Simulation summary

Formula & Space group & Functional & Result \\
\hline
cubic spinel germanium nitride & - & the study of doping limits (r2SCAN, against HSE06's band edges) & n-type dopability limit below the conduction-band minimum (CBM) -0.28 eV; Fermi-level limit for hole doping, measured upward from the top of the valence band 0.59 eV; larger of the n-type and p-type doping limits 0.59 eV \\
Ga$_{4}$Sb$_{2}$SnTe & I$\bar{4}$2m, tetragonal & the study of doping limits (r2SCAN, against HSE06's band edges) & n-type dopability limit below the conduction-band minimum (CBM) 0.365 eV; Fermi-level limit for hole doping, measured upward from the top of the valence band 0.10 eV \\
HgMg$_{2}$S$_{4}$Zn & I$\bar{4}$2m, tetragonal & the study of doping limits (r2SCAN+rVV10, against HSE06's band edges) & n-type dopability limit below the conduction-band minimum (CBM) 0.15 eV; Fermi-level limit for hole doping, measured upward from the top of the valence band 0.36 eV \\
AlInTe$_{4}$Zn & I$\bar{4}$, tetragonal & the study of doping limits (r2SCAN+rVV10, against HSE06's band edges) & n-type dopability limit below the conduction-band minimum (CBM) 0.37 eV; Fermi-level limit for hole doping, measured upward from the top of the valence band 0.55 eV; lower of the n-type and p-type doping limits 0.37 eV \\
CaO$_{5}$Sr$_{4}$ & I4/m, tetragonal & the study of doping limits (r2SCAN, against HSE06's band edges) & n-type dopability limit below the conduction-band minimum (CBM) -0.05 eV; Fermi-level limit for hole doping, measured upward from the top of the valence band 0.26 eV \\
AgAuO$_{2}$ & P2$_{1}$/c, monoclinic & the study of doping limits (r2SCAN, against HSE06's band edges) & n-type dopability limit below the conduction-band minimum (CBM) 0.02 eV; Fermi-level limit for hole doping, measured upward from the top of the valence band -0.07 eV \\
Cs$_{2}$SnTe$_{4}$Zn & I$\bar{4}$2m, tetragonal & the study of doping limits (r2SCAN, against HSE06's band edges) & n-type dopability limit below the conduction-band minimum (CBM) 0.49 eV \\
Cd$_{5}$STe$_{4}$ & R3m, rhombohedral & the study of doping limits (r2SCAN, against HSE06's band edges) & n-type dopability limit below the conduction-band minimum (CBM) -0.623 eV; Fermi-level limit for hole doping, measured upward from the top of the valence band -0.19 eV \\
NaP$_{2}$S$_{6}$Tb & P$\bar{1}$, triclinic & the study of doping limits (r2SCAN+rVV10, against HSE06's band edges) & n-type dopability limit below the conduction-band minimum (CBM) 1.31 eV; Fermi-level limit for hole doping, measured upward from the top of the valence band 0.40 eV \\
wurtzite CdS & P63mc & the study of doping limits (r2SCAN, against HSE06's band edges) & n-type dopability limit below the conduction-band minimum (CBM) -0.90 eV; Fermi-level limit for hole doping, measured upward from the top of the valence band -0.06 eV; lower of the n-type and p-type doping limits -0.90 eV \\
LaO$_{3}$Tm & Pnma, orthorhombic & the study of doping limits (r2SCAN, against HSE06's band edges) & n-type dopability limit below the conduction-band minimum (CBM) 1.03 eV; Fermi-level limit for hole doping, measured upward from the top of the valence band 0.80 eV \\
As$_{4}$Ga$_{4}$HgS & R3m, rhombohedral & the study of doping limits (r2SCAN+rVV10, against HSE06's band edges) & n-type dopability limit below the conduction-band minimum (CBM) 0.03 eV; Fermi-level limit for hole doping, measured upward from the top of the valence band 0.64 eV; larger of the n-type and p-type doping limits 0.64 eV \\
BeCu$_{2}$Se$_{4}$Sn & I$\bar{4}$, tetragonal & the study of doping limits (r2SCAN+rVV10, against HSE06's band edges) & n-type dopability limit below the conduction-band minimum (CBM) 0.45 eV; Fermi-level limit for hole doping, measured upward from the top of the valence band 0.00 eV; larger of the n-type and p-type doping limits 0.45 eV \\
Be2Ge2AsP3 & C2 & the study of doping limits (r2SCAN+rVV10, against HSE06's band edges) & n-type dopability limit below the conduction-band minimum (CBM) 0.07 eV; Fermi-level limit for hole doping, measured upward from the top of the valence band -0.26 eV \\
Ba2ZnSe3 & Pnma & the study of doping limits (r2SCAN, against HSE06's band edges) & n-type dopability limit below the conduction-band minimum (CBM) 0.37 eV; Fermi-level limit for hole doping, measured upward from the top of the valence band -0.06 eV; larger of the n-type and p-type doping limits 0.37 eV \\
BiLuO$_{6}$Sr$_{2}$ & P2$_{1}$/c, monoclinic & the study of doping limits (r2SCAN, against HSE06's band edges) & n-type dopability limit below the conduction-band minimum (CBM) 0.60 eV; Fermi-level limit for hole doping, measured upward from the top of the valence band 1.34 eV \\
CdO$_{4}$Zn$_{3}$ & P3m1, trigonal & the study of doping limits (r2SCAN, against HSE06's band edges) & n-type dopability limit below the conduction-band minimum (CBM) -1.76 eV; Fermi-level limit for hole doping, measured upward from the top of the valence band 0.33 eV; lower of the n-type and p-type doping limits -1.76 eV \\
Cu$_{3}$Te$_{12}$Y$_{7}$ & P1, triclinic & the study of doping limits (r2SCAN, against HSE06's band edges) & n-type dopability limit below the conduction-band minimum (CBM) 0.71 eV; Fermi-level limit for hole doping, measured upward from the top of the valence band 0.07 eV \\
Ag$_{2}$Ga$_{2}$SSe$_{3}$ & C2, monoclinic & the study of doping limits (r2SCAN+rVV10, against HSE06's band edges) & n-type dopability limit below the conduction-band minimum (CBM) 0.48 eV; Fermi-level limit for hole doping, measured upward from the top of the valence band -0.11 eV \\
Mg2Si5N8 & Cc & the study of doping limits (r2SCAN, against HSE06's band edges) & n-type dopability limit below the conduction-band minimum (CBM) 1.00 eV; Fermi-level limit for hole doping, measured upward from the top of the valence band 0.89 eV \\
HgMg$_{3}$Te$_{4}$ & P$\bar{4}$3m, cubic & the study of doping limits (r2SCAN+rVV10, against HSE06's band edges) & n-type dopability limit below the conduction-band minimum (CBM) 0.03 eV; Fermi-level limit for hole doping, measured upward from the top of the valence band 0.36 eV; lower of the n-type and p-type doping limits 0.03 eV \\
As$_{26}$Ga$_{27}$N & P1, triclinic & the study of doping limits (r2SCAN, against HSE06's band edges) & n-type dopability limit below the conduction-band minimum (CBM) 0.01 eV; Fermi-level limit for hole doping, measured upward from the top of the valence band -0.55 eV \\
Ga$_{4}$HgSb$_{4}$Te & R3m, rhombohedral & the study of doping limits (r2SCAN+rVV10, against HSE06's band edges) & n-type dopability limit below the conduction-band minimum (CBM) -0.01 eV; Fermi-level limit for hole doping, measured upward from the top of the valence band 0.22 eV; lower of the n-type and p-type doping limits -0.01 eV \\
Na$_{2}$Se$_{3}$Th & C2/m, monoclinic & the study of doping limits (r2SCAN+rVV10, against HSE06's band edges) & n-type dopability limit below the conduction-band minimum (CBM) -0.33 eV; Fermi-level limit for hole doping, measured upward from the top of the valence band 0.44 eV; larger of the n-type and p-type doping limits 0.44 eV \\
Sb$_{4}$Se$_{7}$Sn & P$\bar{3}$m1, trigonal & the study of doping limits (r2SCAN+rVV10, against HSE06's band edges) & n-type dopability limit below the conduction-band minimum (CBM) 0.23 eV; Fermi-level limit for hole doping, measured upward from the top of the valence band -0.05 eV \\
Hg3ZnSe4 & I-42m & the study of doping limits (r2SCAN+rVV10, against HSE06's band edges) & n-type dopability limit below the conduction-band minimum (CBM) -0.74 eV; Fermi-level limit for hole doping, measured upward from the top of the valence band -0.13 eV \\
Sr5Si2N6 & C2/c & the study of doping limits (r2SCAN, against HSE06's band edges) & n-type dopability limit below the conduction-band minimum (CBM) -0.50 eV; Fermi-level limit for hole doping, measured upward from the top of the valence band 0.30 eV \\
SrPo & Fm-3m & the study of doping limits (r2SCAN+rVV10, against HSE06's band edges) & n-type dopability limit below the conduction-band minimum (CBM) -1.19 eV; Fermi-level limit for hole doping, measured upward from the top of the valence band -0.55 eV \\
As$_{3}$Mg$_{2}$PSi$_{2}$ & C2, monoclinic & the study of doping limits (r2SCAN, against HSE06's band edges) & n-type dopability limit below the conduction-band minimum (CBM) -0.05 eV; Fermi-level limit for hole doping, measured upward from the top of the valence band 0.12 eV; larger of the n-type and p-type doping limits 0.12 eV \\
ClISn & Pnma, orthorhombic & the study of doping limits (r2SCAN+rVV10, against HSE06's band edges) & n-type dopability limit below the conduction-band minimum (CBM) 1.196 eV; Fermi-level limit for hole doping, measured upward from the top of the valence band 0.42 eV \\
CaSb$_{4}$Te$_{7}$ & P$\bar{3}$m1, trigonal & the study of doping limits (r2SCAN+rVV10, against HSE06's band edges) & n-type dopability limit below the conduction-band minimum (CBM) 0.564 eV; Fermi-level limit for hole doping, measured upward from the top of the valence band 0.21 eV \\
BiO$_{2}$ (bismuth dioxide) & C2/c, monoclinic & the study of doping limits (r2SCAN, against HSE06's band edges) & n-type dopability limit below the conduction-band minimum (CBM) -0.23 eV; Fermi-level limit for hole doping, measured upward from the top of the valence band 0.84 eV \\